Simulation summary

Q: What does rev-vdW-DF2 give for the reaction CH2CHCH2* → CH2CH* + CH2* on Ni-terminated δ-Ni2Si(100) (axes b < a < c) (remark: not checked against measurements)?
A: The energy change of the surface reaction, each species adsorbed on its own is 0.84 eV.

Task: estimate the optB88-vdW//r²SCAN+rVV10 result for the reaction Ru(PhEt)(Et-chd) → Ru(PhEt)* + Et-chd (Ru(PhEt)(Et-chd) = (1-ethyl-1,4-cyclohexadiene)(ethylbenzene)ruthenium) on amorphous WO3 with an OH density of 4.1 nm⁻², as a model of native W oxide (1.46 nm² cell) (remark: not checked against measurements; its electronic state is in doubt; may be too low, as electrons probably enter the slab's coarsely sampled conduction band; one patch of a glass that a learned potential made).
Answer: overall reaction energy, separated reactants to separated products -0.21 eV